Simulation summary

formula & space group & method & result & measured \\
\hline
Li$_4$InBr$_5$ & P3m1 & r2SCAN+rVV10 shifted to the HSE06 gap & long-wavelength refractive index 1.84; optical permittivity ε$_{opt}$ 3.37; 589 nm refractive index 1.92; Δn(λ → ∞) 0.011; birefringence at 589 nm 0.025; E$_{onset}$ (direct absorption, α = 1/μm) 2.96 eV & - \\
Mn2FeWO6 & P1 & r2SCAN+U & magnitude of the Mn spin magnetic moment with spin-orbit coupling 4.13 Bohr magnetons; magnitude of the Fe spin magnetic moment with spin-orbit coupling 3.38 Bohr magnetons & - \\
Hf3Zr3IrBi2 & P-62m & r2SCAN & shear modulus G 63.6 GPa; modulus of elasticity 162 GPa; ν 0.28; crystallographic density D$_x$ 11.8 g/cm³; bulk modulus (K) 121 GPa; universal anisotropy 0.22 & - \\
Zr$_2$CoIr$_3$Si$_4$ & P$\bar{4}$m2 & r2SCAN & ρλ figure of merit along the worst transport axis 24.9 ×10⁻¹⁶ Ω m² & - \\
CsZn4As3 & P4/mmm & r2SCAN & EFG tensor eigenvalue V$_{zz}$ for Cs -4.44 ×10²¹ V/m²; asymmetry parameter η of the Cs EFG tensor 0.00; size of the Cs NMR quadrupolar coupling C$_Q$ 0.369 MHz; position of the highest-frequency peak in the cesium NQR spectrum 0.079 MHz; EFG tensor eigenvalue V$_{zz}$ for Zn -5.00 ×10²¹ V/m²; asymmetry parameter η of the Zn EFG tensor 0.57 & - \\
SrCa$_2$GaN & P4/mmm & r2SCAN+rVV10 & intensity reflection coefficient at 450 nm 27 %; intensity reflection coefficient at 550 nm 26 %; intensity reflection coefficient at 633 nm 25 %; intensity reflection coefficient at 650 nm 25 % & - \\
Hf2CP & R-3m & r2SCAN & Hf 5d contribution to N(E$_F$) in states per eV per Hf atom 0.41; C 2p contribution to N(E$_F$) in states per eV per C atom 0.11; P 3p contribution to N(E$_F$) in states per eV per P atom 0.16 & - \\
RbH$_2$AsO$_3$Se & Cm & HSE06 & computed band gap 4.14 eV & - \\
Ca$_3$Pd$_2$Ga$_7$ & R$\bar{3}$m & r2SCAN & real part of the dielectric function at 633 nm -9.3; imaginary part of the dielectric function at 633 nm 13 & - \\
La4Mg7Sn6 & C2/m & r2SCAN & volume 27.6 Å^3/atom & - \\
K$_2$CaCeF$_8$ & I$\bar{4}$m2 & r2SCAN & ΔE$_f$ -3.77 eV/atom & - \\
La$_4$Cd$_2$TlIn & R$\bar{3}$m & r2SCAN & ρλ figure of merit along the worst transport axis 33.5 ×10⁻¹⁶ Ω m²; spin polarisation of the current 16 % & - \\
Sr$_2$ZnSbO$_6$ & P2$_1$/c & HSE06 & max. abs. magnetic moment per O atom (within atomic spheres) 0.20 Bohr magnetons & - \\
TiNi$_7$ & Fm$\bar{3}$m & r2SCAN & C$_{abs}$/V of a small sphere in water (400–700 nm) 11 μm²/μm³; C$_{abs}$/V of a small sphere in water (700–1350 nm) 3.2 μm²/μm³ & - \\
Ca$_3$Mg$_2$In & P4/mmm & r2SCAN & shortest Ca–In bond length 3.33 Å; shortest Ca–Mg bond length 3.42 Å & - \\
GaAlCl$_4$ & Pnna & r2SCAN+rVV10 & band-gap shift per unit pressure -132 meV/GPa; computed dE_g/d ln V 2.08 eV; bulk modulus (K) 15.8 GPa & - \\
YAg$_3$Ga & Pmmn & r2SCAN & interband ε$_2$ at 0.5 eV 83; interband ε$_2$ at 0.75 eV 60; interband ε$_2$ at 1 eV 33; interband ε$_2$ at 1.25 eV 19; interband ε$_2$ at 1.5 eV 14; interband ε$_2$ at 2 eV 12 & - \\
La2InGa & Fm-3m & r2SCAN & interband ε$_2$ at 0.5 eV 8.8; interband ε$_2$ at 0.75 eV 30; interband ε$_2$ at 1 eV 53; interband ε$_2$ at 1.25 eV 48; interband ε$_2$ at 1.5 eV 38; interband ε$_2$ at 2 eV 24 & - \\
ZnGa$_{14}$Sn & P4/mmm & r2SCAN & interband ε$_2$ at 0.5 eV 153; interband ε$_2$ at 0.75 eV 72; interband ε$_2$ at 1 eV 60; interband ε$_2$ at 1.25 eV 53; interband ε$_2$ at 1.5 eV 50; interband ε$_2$ at 2 eV 17 & - \\
ScHfFeCo & P4mm & r2SCAN & net magnetization 0.05 μB/atom & - \\
C21H14O5 & P-1 & r2SCAN+rVV10 & conduction-band density-of-states effective mass 2.9 mₑ; effective density of states for electrons at T = 300 K 1.2e+20 per cm³; energy separation to the next conduction band 0.29 eV; m$_h$* 5.7 mₑ; valence band DOS mass 5.4 mₑ; N$_V$ (300 K) 3.1e+20 per cm³ & - \\
KAuPuS3 & Cmcm & r2SCAN+rVV10 & net magnetization 0.00 μB/atom & - \\
Hg3UTe2Cl6 & P21/c & HSE06 & computed band gap 3.14 eV & Hg3UTe2Cl6 (monoclinic): band gap = 2.6 eV (approximate) \\
HgZn$_2$O$_3$ & Fdd2 & r2SCAN & DOS at the Fermi level (SOC included) 0.00 per eV per atom & - \\
BaMo$_2$O$_2$(P$_2$O$_7$)$_2$ & P2$_1$/c & r2SCAN+U shifted to the HSE06 gap & E$_{onset}$ (direct absorption, α = 1/μm) 3.26 eV; computed absorption edge offset above E$_g$ 0.02 eV; E$_{onset}$ (direct absorption, α = 10/μm) 4.03 eV; coefficient of direct absorption for 589 nm light 0.00 per μm; ideal solar cell efficiency η (thickness L = 0.5 μm, direct absorption) 1.2 % & - \\
C$_{26}$H$_{22}$N$_4$O$_6$ & P$\bar{1}$ & r2SCAN+rVV10 shifted to the HSE06 gap & n(589 nm) at 22° from the a axis 1.66; n (λ = 589 nm, E at 28° to b) 1.91; n (λ = 589 nm, E at 11° to c) 2.09 & - \\
Sr4LaY3Te8 & R-3m & r2SCAN+rVV10 & EFG tensor eigenvalue V$_{zz}$ for La 0.05 ×10²¹ V/m²; asymmetry parameter η of the La EFG tensor 0.00; size of the La NMR quadrupolar coupling C$_Q$ 0.261 MHz; position of the highest-frequency peak in the lanthanum NQR spectrum 0.056 MHz; EFG tensor eigenvalue V$_{zz}$ for Y -0.48 ×10²¹ V/m²; asymmetry parameter η of the Y EFG tensor 0.69 & - \\
Sc$_6$Pd$_5$Ag & Immm & r2SCAN & interband ε$_2$ at 0.5 eV 14; interband ε$_2$ at 0.75 eV 7.5; interband ε$_2$ at 1 eV 13; interband ε$_2$ at 1.25 eV 10; interband ε$_2$ at 1.5 eV 6.9; interband ε$_2$ at 2 eV 5.0 & - \\
ScZn$_2$Si$_2$ & C2/m & r2SCAN & ΔE$_f$ -0.27 eV/atom & - \\
TiNbAlC & P$\bar{3}$m1 & r2SCAN & size of the Nb NMR quadrupolar coupling C$_Q$ 26.3 MHz; position of the highest-frequency peak in the niobium NQR spectrum 4.38 MHz; EFG tensor eigenvalue V$_{zz}$ for Al -4.38 ×10²¹ V/m²; asymmetry parameter η of the Al EFG tensor 0.00; size of the Al NMR quadrupolar coupling C$_Q$ 15.5 MHz; position of the highest-frequency peak in the aluminum NQR spectrum 4.66 MHz & - \\
Sn$_3$PS$_4$F$_3$ & R3 & HSE06 & computed smallest direct band-gap energy E$_g$,dir 3.42 eV; computed E$_g$^SOC 3.14 eV; computed lowest direct energy gap with spin–orbit effects 3.37 eV & - \\
ScRuB$_2$ & Pnma & r2SCAN & C$_{abs}$/V of a small sphere in water (400–700 nm) 13 μm²/μm³; C$_{abs}$/V of a small sphere in water (700–1350 nm) 3.7 μm²/μm³ & - \\